First-principles data

harmonic transition-state theory on RPBE//rev-vdW-DF2 run on reaction Cu(P(CH3)3)(Cp)* → Cu(P(CH3)3)* + (Cp)* on Al-terminated θ-CuAl2(001) (remark: the saddle has no imaginary mode on a rigid slab) finished: log10 of the forward rate constant in s⁻¹ (200 °C) = 12.4, log10 of the forward rate constant in s⁻¹ (300 °C) = 12.4, log10 of the forward rate constant in s⁻¹ (400 °C) = 12.4, log10 of the backward rate constant in s⁻¹ (300 °C, per site at unit coverages) = 3.3, log10 of the reaction probability per collision from the gas (300 °C) = -1.9
harmonic transition-state theory on rev-vdW-DF2 run on CH₃NCH₂* + O* -> CH₃NCH* + OH* on Mo (111) (remark: this method missed its lab check on barriers) finished: log10 of the forward rate constant in s⁻¹ (200 °C, per site at unit coverages) = 3.4, log10 of the forward rate constant in s⁻¹ (300 °C, per site at unit coverages) = 5.1, log10 of the forward rate constant in s⁻¹ (400 °C, per site at unit coverages) = 6.3, log10 of the backward rate constant in s⁻¹ (300 °C, per site at unit coverages) = 8.2
harmonic transition-state theory on rev-vdW-DF2 run on reaction Nb(CH₃)₃Cl₂* + SiH₃* → Nb(CH₃)₃Cl* + SiH₃Cl* on the Si-terminated NbSi₂(10-12) surface (remark: this method missed its lab check on barriers; the barrier may be too low, as DFT didn't follow the whole path) finished: log10 of the forward rate constant in s⁻¹ (200 °C, per site at unit coverages) = 3.6, log10 of the forward rate constant in s⁻¹ (300 °C, per site at unit coverages) = 5.5, log10 of the forward rate constant in s⁻¹ (400 °C, per site at unit coverages) = 6.7, log10 of the backward rate constant in s⁻¹ (300 °C, per site at unit coverages) = 3.8
harmonic transition-state theory on r2SCAN+rVV10//rev-vdW-DF2 run on reaction Me-amd* → CH3NC(CH3)NCH2* + H* on Ru(10-11), Me-amd: N,N'-dimethylacetamidinate (remark: the same calculation in rev-vdW-DF2 missed its lab check on barriers) finished: log10 of the forward rate constant in s⁻¹ (200 °C) = 7.1, log10 of the forward rate constant in s⁻¹ (300 °C) = 8.1, log10 of the forward rate constant in s⁻¹ (400 °C) = 8.8, log10 of the backward rate constant in s⁻¹ (300 °C, per site at unit coverages) = 2.6
harmonic transition-state theory on optB88-vdW//rev-vdW-DF2 run on reaction Al(CH3CH(CH2)CH3)2(iPr-amd)* → Al(CH3CH(CH2)CH3)2* + iPr-amd* on Al/Co-terminated CoAl(110), iPr-amd: N,N'-diisopropylacetamidinate (remark: the same calculation in rev-vdW-DF2 missed its lab check on barriers) finished: log10 of the forward rate constant in s⁻¹ (200 °C) = 9.0, log10 of the forward rate constant in s⁻¹ (300 °C) = 9.8, log10 of the forward rate constant in s⁻¹ (400 °C) = 10.3, log10 of the backward rate constant in s⁻¹ (300 °C, per site at unit coverages) = 2.4, log10 of the reaction probability per collision from the gas (300 °C) = -0.1
harmonic transition-state theory on rev-vdW-DF2 run on decomposition of chemisorbed or physisorbed SiF₂I to surface-bound SiF₂ and I on Ni/Si-terminated NiSi(111) (remark: this method missed its lab check on barriers) finished: log10 of the forward rate constant in s⁻¹ (200 °C) = 10.6, log10 of the forward rate constant in s⁻¹ (300 °C) = 10.9, log10 of the forward rate constant in s⁻¹ (400 °C) = 11.2, log10 of the backward rate constant in s⁻¹ (300 °C, per site at unit coverages) = 6.5
harmonic transition-state theory on rev-vdW-DF2 run on the reaction SiHN(CH3)2* → SiN(CH3)2* + H* on Si-terminated tetragonal WSi2(112) (remark: this method missed its lab check on barriers; the surface itself rearranges; the barrier may be too low, as DFT didn't follow the whole path) finished: log10 of the forward rate constant in s⁻¹ (200 °C) = 4.4, log10 of the forward rate constant in s⁻¹ (300 °C) = 6.1, log10 of the forward rate constant in s⁻¹ (400 °C) = 7.3
harmonic transition-state theory on optB88-vdW//rev-vdW-DF2 run on the reaction MoO(NH2)Cl2* → MoO(HCl)(NH)Cl* on Mo/N-terminated β-Mo2N(001) (remark: the same calculation in rev-vdW-DF2 missed its lab check on barriers) finished: log10 of the forward rate constant in s⁻¹ (200 °C) = -14.3, log10 of the forward rate constant in s⁻¹ (300 °C) = -9.3, log10 of the forward rate constant in s⁻¹ (400 °C) = -5.8, log10 of the backward rate constant in s⁻¹ (300 °C) = 10.1
harmonic transition-state theory on optB88-vdW//rev-vdW-DF2 run on surface decomposition of AlHF₂* to AlHF* + F* on the Al termination of RuAl(100) (remark: the same calculation in rev-vdW-DF2 missed its lab check on barriers) finished: log10 of the forward rate constant in s⁻¹ (200 °C) = 3.4, log10 of the forward rate constant in s⁻¹ (300 °C) = 5.1, log10 of the forward rate constant in s⁻¹ (400 °C) = 6.3, log10 of the backward rate constant in s⁻¹ (300 °C, per site at unit coverages) = 8.6, log10 of the reaction probability per collision from the gas (300 °C) = 0.0
harmonic transition-state theory on RPBE//rev-vdW-DF2 run on NH₂* + O* -> NH* + OH* on Cu (111) finished: log10 of the forward rate constant in s⁻¹ (200 °C, per site at unit coverages) = 5.8, log10 of the forward rate constant in s⁻¹ (300 °C, per site at unit coverages) = 7.0, log10 of the forward rate constant in s⁻¹ (400 °C, per site at unit coverages) = 7.9, log10 of the backward rate constant in s⁻¹ (300 °C, per site at unit coverages) = 6.2
harmonic transition-state theory on optB88-vdW//rev-vdW-DF2 run on the reaction TaNI2* → TaI2* + N* on N-terminated ε-TaN(10-11) (remark: the same calculation in rev-vdW-DF2 missed its lab check on barriers) finished: log10 of the forward rate constant in s⁻¹ (200 °C) = -3.0, log10 of the forward rate constant in s⁻¹ (300 °C) = -0.2, log10 of the forward rate constant in s⁻¹ (400 °C) = 1.7, log10 of the backward rate constant in s⁻¹ (300 °C, per site at unit coverages) = 8.9
harmonic transition-state theory on rev-vdW-DF2 run on step from cyclo[C(CHCH)CCHCHCH]* and O* (initial state) to cyclo[C(CCH)CCHCHCH]* and OH* (final state) on the Rh(211) facet (remark: this method missed its lab check on barriers) finished: log10 of the forward rate constant in s⁻¹ (200 °C, per site at unit coverages) = 0.6, log10 of the forward rate constant in s⁻¹ (300 °C, per site at unit coverages) = 2.9, log10 of the forward rate constant in s⁻¹ (400 °C, per site at unit coverages) = 4.5, log10 of the backward rate constant in s⁻¹ (300 °C, per site at unit coverages) = -0.2
harmonic transition-state theory on RPBE//rev-vdW-DF2 run on reaction Sc(N(CH3)2)3* + H* → Sc(N(CH3)2)2* + HN(CH3)2* on Al/Sc-terminated Al3Sc(111) (remark: the saddle is only one stage's, and another may be higher; DFT didn't follow the whole path) finished: log10 of the forward rate constant in s⁻¹ (200 °C, per site at unit coverages) = 4.0, log10 of the forward rate constant in s⁻¹ (300 °C, per site at unit coverages) = 5.7, log10 of the forward rate constant in s⁻¹ (400 °C, per site at unit coverages) = 7.0, log10 of the backward rate constant in s⁻¹ (300 °C, per site at unit coverages) = 7.0
harmonic transition-state theory on rev-vdW-DF2 run on the reaction Ir(CH2CHCH2)* + O* → Ir(CH2CCH2)* + OH* on Ir(111) (remark: this method missed its lab check on barriers) finished: log10 of the forward rate constant in s⁻¹ (200 °C, per site at unit coverages) = -4.5, log10 of the forward rate constant in s⁻¹ (300 °C, per site at unit coverages) = -1.6, log10 of the forward rate constant in s⁻¹ (400 °C, per site at unit coverages) = 0.5, log10 of the backward rate constant in s⁻¹ (300 °C, per site at unit coverages) = 4.2
harmonic transition-state theory on rev-vdW-DF2 run on elementary step SiClCH₃* + * → CH₃* + SiCl* on Ni(111) (remark: this method missed its lab check on barriers) finished: log10 of the forward rate constant in s⁻¹ (200 °C) = 3.9, log10 of the forward rate constant in s⁻¹ (300 °C) = 5.4, log10 of the forward rate constant in s⁻¹ (400 °C) = 6.4, log10 of the backward rate constant in s⁻¹ (300 °C, per site at unit coverages) = 6.4
harmonic transition-state theory on rev-vdW-DF2 run on dissociation of HCN* into CH* and N* on the Si-terminated (112) surface of tetragonal MoSi₂ precovered with 16.9 Si/nm², in-plane cell area 1.24 nm² (remark: this method missed its lab check on clean surfaces' barriers; the surface itself rearranges; the layer rearranges into a lower form than its reference; the layer has a lower arrangement that the search missed; the barrier may be too high, as the path starts above the reactants' lowest state; counts from the reactant's rearranged layer; the top may be too high, as its layer is in a higher form than the reactant's) finished: log10 of the forward rate constant in s⁻¹ (200 °C) = 0.2, log10 of the forward rate constant in s⁻¹ (300 °C) = 2.4, log10 of the forward rate constant in s⁻¹ (400 °C) = 4.0, log10 of the backward rate constant in s⁻¹ (300 °C, per site at unit coverages) = -0.9
harmonic transition-state theory on r2SCAN+rVV10//rev-vdW-DF2 run on the reaction cyclo[CH(SiH3)CHCHCHCH]* → cyclo[CH(SiH2)CHCHCHCH]* + H* on Si/Ti-terminated C54-TiSi2(131) (axes a < b < c) (remark: the same calculation in rev-vdW-DF2 missed its lab check on barriers) finished: log10 of the forward rate constant in s⁻¹ (200 °C) = 12.9, log10 of the forward rate constant in s⁻¹ (300 °C) = 13.0, log10 of the forward rate constant in s⁻¹ (400 °C) = 13.0, log10 of the reaction probability per collision from the gas (300 °C) = 0.0
harmonic transition-state theory on rev-vdW-DF2 run on surface reaction TaI₅* + H* → TaI₄* + HI* on the Si-terminated TaSi₂(10-12) surface (remark: this method missed its lab check on barriers; the barrier may be far too high, as the path may not begin at the reactant's lowest pose; only an estimate, as no saddle converged) finished: log10 of the forward rate constant in s⁻¹ (200 °C, per site at unit coverages) = -11.0, log10 of the forward rate constant in s⁻¹ (300 °C, per site at unit coverages) = -6.7, log10 of the forward rate constant in s⁻¹ (400 °C, per site at unit coverages) = -3.6, log10 of the backward rate constant in s⁻¹ (300 °C, per site at unit coverages) = -5.1
harmonic transition-state theory on r2SCAN+rVV10//rev-vdW-DF2 run on decomposition of chemisorbed or physisorbed CH₃C(C)CH₂ to surface-bound CH₃C(C)CH and H on Al/Ni-terminated NiAl(110) (remark: the same calculation in rev-vdW-DF2 missed its lab check on barriers) finished: log10 of the forward rate constant in s⁻¹ (200 °C) = 2.8, log10 of the forward rate constant in s⁻¹ (300 °C) = 4.6, log10 of the forward rate constant in s⁻¹ (400 °C) = 5.9, log10 of the backward rate constant in s⁻¹ (300 °C, per site at unit coverages) = 4.7
harmonic transition-state theory on RPBE//rev-vdW-DF2 run on SiH₃OC(CH₃)(CHC(CH₃)(O))(a) fragmentation to acac(a) + SiH₃(a) on (110)-oriented CsCl-type RuSi with Ru and Si in the terminating layer, acac: acetylacetonate (remark: a lower, chelated state may have been missed; it probably has a faster way to split) finished: log10 of the forward rate constant in s⁻¹ (200 °C) = 3.3, log10 of the forward rate constant in s⁻¹ (300 °C) = 5.0, log10 of the forward rate constant in s⁻¹ (400 °C) = 6.2
harmonic transition-state theory on r2SCAN+rVV10//rev-vdW-DF2 run on elementary step SiCl2SiCl3* + * → SiCl3* + SiCl2* on Si-terminated CoSi2(111) (remark: the same calculation in rev-vdW-DF2 missed its lab check on barriers) finished: log10 of the forward rate constant in s⁻¹ (200 °C) = 6.8, log10 of the forward rate constant in s⁻¹ (300 °C) = 7.7, log10 of the forward rate constant in s⁻¹ (400 °C) = 8.4, log10 of the backward rate constant in s⁻¹ (300 °C, per site at unit coverages) = -0.4
harmonic transition-state theory on RPBE//rev-vdW-DF2 run on surface reaction Al(N(CH₃)₂)2(ads) + TiBr₄(ads) → Al(N(CH₃)₂)2Br(ads) + TiBr₃(ads) on Al-terminated γ-TiAl(110) (remark: may include the slab's own magnetism; the program warned about an electronic state; close to its periodic image, so may depend on the cell's size; a lower minimum lies just before the saddle) finished: log10 of the forward rate constant in s⁻¹ (200 °C, per site at unit coverages) = 7.5, log10 of the forward rate constant in s⁻¹ (300 °C, per site at unit coverages) = 8.4, log10 of the forward rate constant in s⁻¹ (400 °C, per site at unit coverages) = 9.0
harmonic transition-state theory on optB88-vdW//rev-vdW-DF2 run on the reaction CH3CHC* → CH2CHC* + H* on Ni-terminated δ-Ni2Si(100) (axes b < a < c) (remark: the same calculation in rev-vdW-DF2 missed its lab check on barriers) finished: log10 of the forward rate constant in s⁻¹ (200 °C) = 2.6, log10 of the forward rate constant in s⁻¹ (300 °C) = 4.3, log10 of the forward rate constant in s⁻¹ (400 °C) = 5.5, log10 of the backward rate constant in s⁻¹ (300 °C, per site at unit coverages) = 6.8
harmonic transition-state theory on r2SCAN+rVV10//rev-vdW-DF2 run on reaction Ni(dmap)* → Ni(CH3N(CH3)CHCH(CH3)O)* + H* on Si-terminated NiSi2(111), dmap: 1-dimethylamino-2-propoxide (remark: the same calculation in rev-vdW-DF2 missed its lab check on barriers; the barrier may be too low, as DFT didn't follow the whole path) finished: log10 of the forward rate constant in s⁻¹ (200 °C) = -5.4, log10 of the forward rate constant in s⁻¹ (300 °C) = -2.0, log10 of the forward rate constant in s⁻¹ (400 °C) = 0.4, log10 of the backward rate constant in s⁻¹ (300 °C, per site at unit coverages) = 0.7
harmonic transition-state theory on optB88-vdW//rev-vdW-DF2 run on reaction Ti(CH3CH(CH3)O)2* → Ti(CH3CH(CH3)O)(CH3C(CH3)O)* + H* on N/Ti-terminated TiN(100) (remark: the same calculation in rev-vdW-DF2 missed its lab check on barriers; the barrier may be too low, as DFT didn't follow the whole path) finished: log10 of the forward rate constant in s⁻¹ (200 °C) = 3.1, log10 of the forward rate constant in s⁻¹ (300 °C) = 4.8, log10 of the forward rate constant in s⁻¹ (400 °C) = 6.0
harmonic transition-state theory on r2SCAN+rVV10//rev-vdW-DF2 run on the reaction NH2* → NH* + H* on W(110) (remark: the same calculation in rev-vdW-DF2 missed its lab check on barriers) finished: log10 of the forward rate constant in s⁻¹ (200 °C) = 9.7, log10 of the forward rate constant in s⁻¹ (300 °C) = 10.3, log10 of the forward rate constant in s⁻¹ (400 °C) = 10.8, log10 of the backward rate constant in s⁻¹ (300 °C, per site at unit coverages) = -1.1
harmonic transition-state theory on RPBE//rev-vdW-DF2 run on reaction Pt(CH3)2(cod)* + H* → Pt(CH3)(cod)* + CH4* on Si-terminated PtSi(011) (axes b < a < c), cod: 1,5-cyclooctadiene finished: log10 of the forward rate constant in s⁻¹ (200 °C, per site at unit coverages) = 2.2, log10 of the forward rate constant in s⁻¹ (300 °C, per site at unit coverages) = 4.0, log10 of the forward rate constant in s⁻¹ (400 °C, per site at unit coverages) = 5.3, log10 of the backward rate constant in s⁻¹ (300 °C, per site at unit coverages) = -4.1
harmonic transition-state theory on RPBE//rev-vdW-DF2 run on surface decomposition of CH₃C(CH₂)CH₂* to CH₃C(CH)CH₂* + H* on the Al termination of Al₃Ta(110) finished: log10 of the forward rate constant in s⁻¹ (200 °C) = -0.6, log10 of the forward rate constant in s⁻¹ (300 °C) = 1.8, log10 of the forward rate constant in s⁻¹ (400 °C) = 3.5
harmonic transition-state theory on rev-vdW-DF2 run on reaction Ir(Me-amd)* → Ir* + Me-amd* on Al/Ir-terminated IrAl(110), Me-amd: N,N'-dimethylacetamidinate (remark: this method missed its lab check on barriers) finished: log10 of the forward rate constant in s⁻¹ (200 °C) = 6.3, log10 of the forward rate constant in s⁻¹ (300 °C) = 7.1, log10 of the forward rate constant in s⁻¹ (400 °C) = 7.7, log10 of the backward rate constant in s⁻¹ (300 °C, per site at unit coverages) = 10.3